Computed values

We ran r2SCAN+rVV10 on free-standing single layer of 1T-ZrS2 with one adsorbed gold atom (remark: a shallow level, mostly set by the cell's size; depends on the cell's size; such values missed their lab check) and found that its (0/+) thermodynamic transition level above the valence band edge is 1.32 eV, its (0/+) thermodynamic transition level below the conduction band edge is 0.22 eV and its defect level ε(+1/0) with respect to the vacuum level is -5.48 eV.
We ran DD-RSH-CAM on a W atom occupying a Ba lattice site in tetragonal TiBaO3 (remark: the perfect host is probably unstable at 0 K; spin-orbit coupling matters here, and is left out; less sure for a partly filled d or f shell) and found that its (3+/4+) thermodynamic transition level above the valence band edge is 2.71 eV, its (3+/4+) thermodynamic transition level below the conduction band edge is 1.64 eV, its (2+/3+) thermodynamic transition level above the valence band edge is 2.96 eV and its (2+/3+) thermodynamic transition level below the conduction band edge is 1.40 eV.
When Ta on Ge's site in GeSi3 (P-4m2) (an ordered alloy) is calculated with DD-RSH-CAM (remark: spin-orbit coupling matters here, and is left out; less sure for a partly filled d or f shell; this method missed its lab check), the (0/+) thermodynamic transition level above the valence band edge is 0.29 eV, the (0/+) thermodynamic transition level below the conduction band edge is 0.60 eV, the (−/0) thermodynamic transition level above the valence band edge is 0.61 eV and the (−/0) thermodynamic transition level below the conduction band edge is 0.29 eV.
When a Cu atom occupying a Hf lattice site in monoclinic HfO2 (P21/c) (M_tot = 2 μ_B at q = -1, M_tot = 1 μ_B at q = -2, metastable state at q = -1) is calculated with DFT-r2SCAN (remark: this method missed its lab check), the (2−/−) thermodynamic transition level above the valence band edge is 1.31 eV and the (2−/−) thermodynamic transition level below the conduction band edge is 3.28 eV.
We ran r2SCAN+rVV10 + SOC on H on Se's site in free-standing monolayer 1T-SnSe2 (remark: a shallow level, mostly set by the cell's size; depends on the cell's size; such values missed their lab check) and found that its (0/+) thermodynamic transition level above the valence band edge is 0.76 eV, its (0/+) thermodynamic transition level below the conduction band edge is 0.32 eV and its defect level ε(+1/0) with respect to the vacuum level is -5.54 eV.
We ran DD-RSH-CAM on a N atom occupying an O lattice site in ferroelectric orthorhombic ZrO2 (substitutional site 4a, first coordination shell 3 × Zr and 1 × O, average site-to-neighbour distance 2.23 Å) (remark: this method missed its lab check) and found that its (3+/4+) thermodynamic transition level above the valence band edge is 1.86 eV and its (3+/4+) thermodynamic transition level below the conduction band edge is 4.61 eV.
We ran DD-RSH-CAM on a Cu atom occupying a W lattice site in tungstenite (WS2) (P63/mmc) (remark: less sure for a partly filled d or f shell; this method missed its lab check) and found that its (−/0) thermodynamic transition level above the valence band edge is 0.54 eV and its (−/0) thermodynamic transition level below the conduction band edge is 1.08 eV.
When Re on W's site in free-standing monolayer WSe2 (2H) under 2% biaxial compression is calculated with rev-vdW-DF2 (remark: such values missed their lab check), the (0/+) thermodynamic transition level above the valence band edge is 0.98 eV, the (0/+) thermodynamic transition level below the conduction band edge is 0.57 eV, the defect level ε(+1/0) with respect to the vacuum level is -4.26 eV, the (−/0) thermodynamic transition level above the valence band edge is 1.59 eV, the (−/0) thermodynamic transition level below the conduction band edge is -0.05 eV and the defect level ε(0/-1) with respect to the vacuum level is -3.64 eV.
We ran DFT-HSE06 on S on As's site in cubic BAs (F-43m) (remark: this method missed its lab check) and found that its (0/+) thermodynamic transition level above the valence band edge is 1.72 eV and its (0/+) thermodynamic transition level below the conduction band edge is 0.11 eV.
We ran G0W0@r2SCAN + r2SCAN+rVV10 relaxation energies on Pt on In's site in zinc-blende InP (F-43m) (remark: spin-orbit coupling matters here, and is left out; less sure for a partly filled d or f shell; a charge may not be stable; not converged with the cell's size; not checked against measurements) and found that its (2−/−) thermodynamic transition level above the valence band edge is 1.41 eV.
We ran DFT-r2SCAN on a Hg atom occupying a Si lattice site in zinc blende Si0.5Ge0.5 (F-43m) (ordered alloy, ground-state structure in each charge state) (remark: not checked against measurements) and found that its (2−/−) thermodynamic transition level above the valence band edge is 0.48 eV, its pressure coefficient of the energy separation from the VBM up to the (-1/-2) level is 3 meV/GPa and its ∂(E_CBM − ε(-1/-2))/∂P is -20 meV/GPa.
We ran DFT-HSE06 on a Co interstitial in wurtzite BeO (remark: a lower state may be missing; less sure for a partly filled d or f shell; the host's gap may be too narrow; this method missed its lab check) and found that its (0/+) thermodynamic transition level above the valence band edge is 6.67 eV, its (0/+) thermodynamic transition level below the conduction band edge is 2.90 eV, its (−/0) thermodynamic transition level above the valence band edge is 7.24 eV and its (−/0) thermodynamic transition level below the conduction band edge is 2.33 eV.
When one Al interstitial in porous carbon-doped oxide (SiCOH) with a methyl-to-Si ratio of 2/3 (averaged over the lowest-energy site in each cell) is calculated with PBEsol on r2SCAN geometries (remark: not checked against measurements; the glass is a bond-switching model), the (+/2+) thermodynamic transition level above the valence band edge is 0.12 eV and the (0/+) thermodynamic transition level above the valence band edge is 4.18 eV.
When a Cu atom occupying an As lattice site in monoclinic As2Se3 (occupying 4e with 3 Se neighbours at an average 2.43 Å) is calculated with r2SCAN+rVV10 with HSE06 band edges + a polaron self-interaction correction (remark: less sure for a partly filled d or f shell; may be too deep; this method missed its lab check), the (2−/−) thermodynamic transition level above the valence band edge is 1.40 eV and the (2−/−) thermodynamic transition level below the conduction band edge is 0.60 eV.
We ran HSE06 + a hydrogenic model with r2SCAN's band mass on a C atom occupying a P lattice site in cubic AlP (remark: not checked against measurements) and found that its (−/0) thermodynamic transition level above the valence band edge is 0.14 eV and its (−/0) thermodynamic transition level below the conduction band edge is 2.14 eV.
When Mo-site Fe in free-standing 2H-MoS2 single layer is calculated with r2SCAN+rVV10 + SOC (remark: such values missed their lab check), the (−/0) thermodynamic transition level above the valence band edge is 1.32 eV, the (−/0) thermodynamic transition level below the conduction band edge is 0.41 eV, the defect level ε(0/-1) with respect to the vacuum level is -4.80 eV, the (2−/−) thermodynamic transition level above the valence band edge is 2.19 eV, the (2−/−) thermodynamic transition level below the conduction band edge is -0.46 eV and the defect level ε(-1/-2) with respect to the vacuum level is -3.93 eV.